When a Ca$_2$N(11$\bar{2}$0) slab [R$\bar{3}$m] (5.3 Å film) is calculated with r²SCAN (remark: doubtful: it includes the strain energy of another functional's geometry), the surface energy is 1.01 J/m2. We ran PET-OMAD-S (machine-learned potential) on an ordered AlP$_{0.8}$As$_{0.2}$(100) slab [Imm2] (5.8 Å film) and found that its surface energy is 1.01 J/m2. When SnReS$_4$ [P$\bar{6}$m2] is calculated with r2SCAN+rVV10, the density of states within about 0.4 eV of the Fermi energy is 0.309 states/eV per atom. We ran HSE06@PBE on a neutral O vacancy (next to 2 Hf) in Ba$_2$ZrHfO$_6$ [P4/mmm] (30-atom cell) and found that its theoretical largest spacing between adjacent energy levels near the Fermi level is 3.553 eV and its theoretical gap between the highest occupied and lowest unoccupied levels is 1.162 eV. When SrCu$_2$N$_2$ [P2/m] is calculated with r²SCAN (remark: without LO-TO splitting), the highest Γ-point phonon frequency is 692 cm⁻¹. When ordered W$_{0.5}$Mo$_{0.5}$O$_3$ [Pm] is calculated with optB86b-vdW, the theoretical smallest direct gap is 2.364 eV. When an ordered AlP$_{0.5}$As$_{0.5}$(010) slab [Cm] (9.9 Å film) is calculated with HSE06+D4, the E$_{vac}$ − E$_{CBM}$ is 4.43 eV. When Ga$_2$Al$_4$P$_2$Sb$_3$As [P1] is calculated with r²SCAN (remark: doubtful), the harmonic average of the effective mass of holes over crystal directions is 0.217 m_e. We ran AM05 on an AlSc$_2$N$_3$(001) slab [Immm] (18.5 Å film) and found that its E$_{vac}$ − E$_{CBM}$ is 2.65 eV. When neutral S on the Se site in a sheet of SnPbSSe (36-atom cell) is calculated with PBE (remark: doubtful), the E$_{vac}$ − E$_{CBM}$ is 3.28 eV. When GaLuO$_3$ [R3c] is calculated with PBEsol, the ρ is 8.759 g/cm3, the mean distance to the closest neighbouring atom is 1.982 Å, the lattice parameter a is 5.307 Å and the lattice parameter c is 13.65 Å. In the lab, GaLuO3 (phase not stated) shows a density of 8.8 g/cm³. When a neutral H interstitial in TiRu3O8 [R-3] (24-atom cell, from the pure elements) is calculated with PBEsol, the ΔE$_f$ is -0.84 eV. We ran LDA on a B2 NiAl(110) slab (8.2 Å film) (remark: doubtful: it includes the strain energy of another functional's geometry) and found that its surface energy is 2.10 J/m2. When ordered Ta$_{0.5}$Nb$_{0.5}$C [Pmm2] is calculated with PBE, the average volume per atom is 11.6 Å³ per atom. When a substitutional Sn impurity at the Sc site (9-fold site) in ScSbSeTe$_2$ [Cm] (1 in 6) is calculated with LDA, the theoretical gap between the highest occupied and lowest unoccupied levels is 0.000 eV. When a (111)-cut slab of Ag (about 12 Å thick, with Al for the outermost Ag) is calculated with PBEsol, the theoretical bandgap is 0.00 eV.